Formula  System  Method  Remark  Result
an extra Fe atom in amorphous Al2O3  charge +1, Fermi level at mid-gap, mean over cells' lowest sites  HSE06 on r²SCAN geometries  not checked against measurements; a learned potential made the glass  solution energy (against a free Fe atom) -2.29 eV
H_O (one H on an O site) in amorphous In-Ga-Sn oxide with In:Ga:Sn = 4:1:1  E<sub>F</sub> = E<sub>CBM</sub>, μ referenced to ½O<sub>2</sub> and ½H<sub>2</sub>  HSE06 (relaxed in HSE06)  a learned potential made the glass; not checked against measurements; some of its traps are shallow in r2SCAN, and may ionise in a larger cell; at some sites another trap is over 1 eV lower  standard deviation over sites of the formation energy (charge -1) 0.56 eV
the gas-phase protolysis Ru(C2H5)Cp(CO)2 + H2O2 → Ru(OOH)Cp(CO)2 + C2H6  -  PW6B95-D3(BJ)//ωB97X-D3(BJ)  the same calculation in ωB97M-V missed its lab check on activation energies  transition-state enthalpy at 298 K (relative to the separated reactants, singlet path, step 2 of 2) 54.5 kJ/mol
reaction Ru(cymene)(chd)* → Ru(cyclo[CH2CHCHCHCHCH])(cymene)* + H* on Ru(10-15) precovered with 5.9 O per nm²  1.69 nm² cell, chd: 1,3-cyclohexadiene, cymene: p-cymene  rev-vdW-DF2  this method missed its lab check on clean surfaces' barriers; the layer rearranges into a higher form than its reference, and a lower one may exist; an adsorbate's ring lies on the surface, and has nearly left its metal; an adsorbed state may be short-lived; it may split as it lands; the barrier may be far too high, as the path may not begin at the reactant's lowest pose; the search may have missed a lower arrangement of the layer  activation barrier from the adsorbed reactant 0.66 eV